Calculated properties

WS₂ (tungsten disulfide), free-standing 2D crystal, bilayer, one layer rotated by 180°, S at the hollow site
functional: HSE06
electron affinity (EA): 3.8 eV

GaSe (gallium selenide), free-standing 2D crystal, bilayer, 180° twist, Se on top of Ga
functional: r²SCAN+D3(BJ)
electron affinity (EA): 3.7 eV

PbBi₂Te₄, free-standing 2D crystal, bilayer, one layer rotated by 180°, Te over deeper-lying Te
functional: rev-vdW-DF2
remark: doubtful
electron affinity (EA): 4.6 eV

PbHgTe2, sheet, two layers, parallel, Te over a hollow
functional: HSE06
remark: doubtful
electron affinity (EA): 4.5 eV